Simulation summary

compound, system, method, remark, "log10 of the reaction probability per collision from the gas (300 °C, if the layer doesn't block it)"
(CH₃)₂NNH₂* dissociation into N(CH₃)₂* and NH₂* on Mo(110) with 1.7 preadsorbed C₆H₆ per nm², A = 1.75 nm², harmonic transition-state theory on optB88-vdW//rev-vdW-DF2, "the same calculation in rev-vdW-DF2 missed its lab check on clean surfaces' barriers; any barrier to entering the layer is left out; may be too fast, as any rise to the separated fragments isn't counted", 0.0